DFT results

1. bare W(110) against amorphous Si3N4 having 4.3 NH2 and 4.3 NH sites per nm², initial uptake of tetrakis(tert-butoxo)hafnium after the inhibitor trimethoxy(propyl)silane (100 Pa; a full layer wherever it stays), gas-phase precursor at a pressure of 10 Pa: transition-state theory on rev-vdW-DF2//r²SCAN+rVV10 (no better than guessing on published processes) (remark: this method missed its lab check on sticking probabilities; first steps on ideal surfaces, not a film's selectivity; one patch of a glass that a learned potential made; the slab has a lower form; this approach missed its lab check on selectivity) lg of the substrate-to-substrate uptake rate ratio, W(110) divided by Si3N4, T = 150 °C -20.3